First-principles data

aluminum nitride, V_{Al}-Y_{Al} pair, charge -2, spin 1/2, about Cs symmetry, nucleus: N with 4 Al at 1.88 to 1.91 Å, 2.88 Å from the atom with the most spin, mean of 2 alike by DD-PBE0 on HSE06 geometries → ¹⁴N isotropic hyperfine coupling constant 3.56 MHz, axial part b of the ¹⁴N hyperfine interaction (A∥ = a_iso + 2b) 1.77 MHz, CQ(¹⁴N) -0.07 MHz, spin density integrated over the atom's Voronoi cell 0.029 electrons
h-boron nitride, V_{N}-Mg_{B} pair, at the measured lattice, charge -1, spin 1/2, about Cs symmetry, nucleus: N with 3 B at 1.44 to 1.45 Å, 3.48 Å from the atom with the most spin, mean of 2 alike by HSE06 → ¹⁴N isotropic hyperfine coupling constant 2.72 MHz, axial part b of the ¹⁴N hyperfine interaction (A∥ = a_iso + 2b) 0.59 MHz, CQ(¹⁴N) -0.14 MHz, asymmetry of the EFG tensor 0.51, spin density integrated over the atom's Voronoi cell 0.015 electrons, s-orbital spin population in the atom's PAW sphere 0.001 electrons
wurtzite GaN (space group P63mc), Tc on Ga's site, charge +2, spin 1, about C3v symmetry, nucleus: N with 1 Tc at 1.92 Å and 3 Ga at 2.03 Å, 1.92 Å from the atom with the most spin by PBEsol on HSE06 geometries → ¹⁴N isotropic hyperfine coupling constant -0.78 MHz, axial part b of the ¹⁴N hyperfine interaction (A∥ = a_iso + 2b) -1.53 MHz, CQ(¹⁴N) 0.41 MHz, spin density integrated over the atom's Voronoi cell 0.113 electrons